| Crystal | Space group | System | Method | Result |
|---|---|---|---|---|
| IrPtCo6Si4 | Pm | +0.5% equibiaxial strain in (001) | PBEsol | longest Ir–neighbour distance in the first coordination sphere 2.716 angstrom; ε⊥ (normal to the (001) plane) -0.524 % |
| IrCo5Ni | I4mm | - | r2SCAN | net spin moment 1.5 μB per atom |
| K3RbCdP2 | R3m | - | PET-MAD-S 1.6 (machine-learned potential) | formation energy -0.5 eV atom⁻¹ |
| MgTaCo6 | P4/mmm | - | SevenNet-0 (machine-learned potential) | average volume per atom 12 Å³ per atom |
| Co2Ni9As | P4/mmm | -1.6% equibiaxial strain in (001) | CHGNet 0.3.0 (machine-learned potential) | strain-induced change in total energy 2.417 meV/atom; average in-plane normal stress (+ tensile, − compressive) -2.221 GPa |
| Nb4MoGe3 | I4/mcm | - | PET-MAD-S 1.6 (machine-learned potential) | lowest Γ-point phonon frequency excluding acoustic modes (imaginary reported as negative) 101.1 1/cm |
| LaMn2SiN | Cmcm | - | r2SCAN | lattice parameter along the a axis 3.874 angstrom; unit-cell parameter b 11.40 angstrom; unit-cell parameter c 7.270 angstrom; theoretical density 6.019 g/cm3; mean nearest-neighbour distance 2.197 angstrom; shortest N–X distance (X in the first shell) 1.925 angstrom |
| Al2NO | R-3m | - | LDA | density of states within about 0.2 eV of the Fermi energy 0.276 states/eV per atom; mean magnitude of the group velocity on the Fermi surface 6.102 10⁵ m/s |